{"formula": "IrPSe", "sg": "P21/c", "xc": "r²SCAN", "n(Ir 5d) per atom summed over filled states": 7.9, "centre of gravity of the occupied Ir 5d states with respect to the top of the valence band [eV]": -3.25, "n(P 3p) per atom summed over filled states": 3.3, "centre of gravity of the occupied P 3p states with respect to the top of the valence band [eV]": -4.45, "n(Se 4p) per atom summed over filled states": 4.3, "centre of gravity of the occupied Se 4p states with respect to the top of the valence band [eV]": -4.33}
{"formula": "FeGe₃Mn₄", "sg": "P-31m", "xc": "r²SCAN", "n(Ge 4p) per atom summed over filled states": 3.3, "EF-referenced center of mass of the occupied Ge 4p partial DOS [eV]": -4.25}
{"formula": "BaCu₂Ge₂", "sg": "I4/mmm", "xc": "r²SCAN", "n(Ge 4p) per atom summed over filled states": 3.4, "EF-referenced center of mass of the occupied Ge 4p partial DOS [eV]": -2.51}
{"formula": "La(CN2)Br", "sg": "P21/m", "xc": "r²SCAN", "n(N 2p) per atom summed over filled states": 3.8, "centre of gravity of the occupied N 2p states with respect to the top of the valence band [eV]": -2.81, "n(Br 4p) per atom summed over filled states": 5.3, "centre of gravity of the occupied Br 4p states with respect to the top of the valence band [eV]": -1.80}
{"formula": "F₁₀SbTa", "sg": "P-1", "xc": "r2SCAN+rVV10", "n(Ta 5d) per atom summed over filled states": 2.0, "centre of gravity of the occupied Ta 5d states with respect to the top of the valence band [eV]": -3.12, "n(Sb 5s) per atom summed over filled states": 0.6, "centre of gravity of the occupied Sb 5s states with respect to the top of the valence band [eV]": -6.95, "n(Sb 5p) per atom summed over filled states": 0.8, "centre of gravity of the occupied Sb 5p states with respect to the top of the valence band [eV]": -3.52}
{"formula": "Ge₂Li₃Sc₃Sn", "sg": "P-62m", "xc": "r²SCAN", "n(Ge 4s) per atom summed over filled states": 1.5, "EF-referenced center of mass of the occupied Ge 4s partial DOS [eV]": -8.44, "n(Ge 4p) per atom summed over filled states": 3.6, "EF-referenced center of mass of the occupied Ge 4p partial DOS [eV]": -2.16}
{"formula": "CuNb2Se4", "sg": "P3m1", "xc": "r2SCAN+rVV10", "n(Cu 3d) per atom summed over filled states": 9.7, "EF-referenced center of mass of the occupied Cu 3d partial DOS [eV]": -2.72, "n(Nb 4d) per atom summed over filled states": 4.2, "EF-referenced center of mass of the occupied Nb 4d partial DOS [eV]": -2.61, "n(Se 4p) per atom summed over filled states": 4.4, "EF-referenced center of mass of the occupied Se 4p partial DOS [eV]": -3.52}
{"formula": "K₂LaNpTe₄", "sg": "P2/m", "xc": "r2SCAN+rVV10", "n(Np 5f) per atom summed over filled states": 4.2, "centre of gravity of the occupied Np 5f states with respect to the top of the valence band [eV]": -0.68, "n(Te 5s) per atom summed over filled states": 1.7, "centre of gravity of the occupied Te 5s states with respect to the top of the valence band [eV]": -10.50, "n(Te 5p) per atom summed over filled states": 4.7, "centre of gravity of the occupied Te 5p states with respect to the top of the valence band [eV]": -2.10}